Computed values

formula	symmetry	system	method	result
LaTaON₂ (lanthanum tantalum oxynitride)	Fmmm	-	r2SCAN+rVV10	crystallographic density Dx 9.27 g/cm3; formation energy with respect to competing phases 47 meV per atom; cohesive energy of the solid 7.27 eV atom⁻¹
TaNi₃Pt₄	I4/mmm	(116)-oriented surface	r²SCAN	surface energy 2.09 J/m²